Calculated properties

* Sr3Co2IrO9 (C2): r2SCAN+U magnetic moment per atom 0.00 μ_B/atom
* TaMnO4 (#2): r2SCAN+U shifted to the HSE06 gap n∞ 2.23, high-frequency dielectric constant 4.97, refractive index at 589 nm 2.31, zero-frequency electronic birefringence Δn(0) 0.280, double refraction for 589 nm light 0.323, Abbe value 17
* Ca3RhGa2 (Pnma): DFT-r2SCAN mean atomic volume 25.8 Å3/atom
* Pt3Pa2Li (#12): DFT-r2SCAN average Bader charge of Li 0.85 e, average Bader charge of Pa 1.79 e, average Bader charge of Pt -1.48 e
* MnNiF6 (#148): r2SCAN+U CBM effective mass 3.80 m_0
* Sc2HfCo3 (P4/mmm): DFT-r2SCAN abs(m_spin) on Sc (SOC) 0.34 Bohr magnetons, abs(m_spin) on Hf (SOC) 0.26 Bohr magnetons, abs(m_spin) on Co (SOC) 1.19 Bohr magnetons, net spin moment with SOC 1.32 μB per formula unit
* FeBiCa2O6 (#12): r2SCAN+U electron occupation of the 2p subshell per oxygen atom 5.2, centroid of the occupied O 2p PDOS (E_VBM = 0) -2.38 eV
* CdCu5Br12 (#12): r2SCAN+U+rVV10 average Bader charge of Cu 0.81 e, average Bader charge of Cd 1.06 e, average Bader charge of Br -0.43 e